Computed values

When the (110) facet of B2 CsI (slab thickness = 9.9 Å) is calculated with PET-OMAD-S (machine-learned potential), the surface energy σ is 0.11 J/m2. We ran PET-OMat-S (machine-learned potential) on the (001) facet of orthorhombic MnNi2Ge2 [Cmcm] (slab thickness = 5.0 Å) and found that its surface energy σ is 0.84 J/m2. We ran DFT (PBE) on the (110) facet of chalcopyrite CuTlSe2 (slab thickness = 8.3 Å) (remark: doubtful: it includes the strain energy of another functional's geometry) and found that its surface energy σ is 0.35 J/m2. We ran RPBE on the (110) facet of zinc-blende AlN (slab thickness = 14.0 Å) and found that its surface energy σ is 2.27 J/m2. When the (110) surface of HfCo2Si [P4/mmm] (7.9 Å film) is calculated with PET-OMat-S (machine-learned potential), the surface energy σ is 1.37 J/m2. We ran DFT (PBE) on the (001) facet of orthorhombic PtSi (slab thickness = 12.0 Å) and found that its surface energy σ is 1.43 J/m2. When the (110) facet of tetragonal CoNi4Al5 [P4/mmm] (slab thickness = 8.0 Å) is calculated with SevenNet-0 (machine-learned potential), the surface energy σ is 1.27 J/m2. We ran DFT (PBEsol) on the (11-20) facet of rhombohedral Zn2STe [R3m] (slab thickness = 6.1 Å) and found that its surface energy σ is 0.34 J/m2. When Cu (Fm-3m) is measured, the mean surface energy is 1.7 J/m² (solid-vapor). When the (0001) surface of hcp Cu [P63/mmc] (6.2 Å film) is calculated with revPBE, the surface energy σ is 1.19 J/m2. We ran r2SCAN+D3(BJ) on the (100) facet of orthorhombic In2GaP2As [Imm2] (slab thickness = 8.2 Å) (remark: doubtful: it includes the strain energy of another functional's geometry) and found that its surface energy σ is 0.81 J/m2. Experiment gives Pd (fcc, Fm-3m) a mean surface energy of 2.1 J/m². When the (110) facet of fcc Pd (slab thickness = 8.2 Å) is calculated with MEAM (force field), the surface energy σ is 1.73 J/m2. We ran PET-MAD-S 1.6 (machine-learned potential) on the (100) surface of Ga2S2Te [I41md] (7.2 Å film) and found that its surface energy σ is 0.52 J/m2. When the (001) surface of B20 CoSi [P213] (6.6 Å film) is calculated with DFT (PBEsol) (remark: doubtful: it includes the strain energy of another functional's geometry), the surface energy σ is 2.40 J/m2. We ran r2SCAN meta-GGA on the (010) facet of cubic PdSe2 [Pa-3] (slab thickness = 9.5 Å) and found that its surface energy σ is 0.26 J/m2. When the (110) facet of cubic Na2HgSn [F-43m] (slab thickness = 5.1 Å) is calculated with PET-MAD-S 1.6 (machine-learned potential), the surface energy σ is 0.34 J/m2. When the (100) facet of monoclinic NbAs2 [C2/m] (slab thickness = 12.2 Å) is calculated with PET-MAD-S 1.6 (machine-learned potential), the surface energy σ is 1.50 J/m2.